Calculated properties

rhombohedral CsPbBr$_3$ in R$\bar{3}$c / r2SCAN / ΔE (vs. Pnma phase): 9.68 meV per atom